Computed values

Ti3Nb2MoSi2 (space group C2) by r²SCAN -> enthalpy of formation -0.46 eV atom⁻¹
ScPdNi4 (space group No. 216) by PET-OMat-S (machine-learned potential) -> enthalpy of formation -0.38 eV atom⁻¹
Ta2Co5NiAl4 (space group No. 139) by r²SCAN -> enthalpy of formation -0.42 eV atom⁻¹
HfZr2Fe6Al3 (space group Immm) by r²SCAN (remark: doubtful) -> enthalpy of formation -0.14 eV atom⁻¹
MgNi6AsP3 (space group Amm2) by r²SCAN -> enthalpy of formation -0.50 eV atom⁻¹
trigonal Rb2GeF6 by SevenNet-0 (machine-learned potential) -> enthalpy of formation -2.73 eV atom⁻¹
Nb2MnSi2 (space group No. 127) by GGA-PBEsol (remark: not the ground state) -> enthalpy of formation -0.59 eV atom⁻¹
Sr2MgS2I2 (space group No. 139) by r²SCAN -> enthalpy of formation -2.03 eV atom⁻¹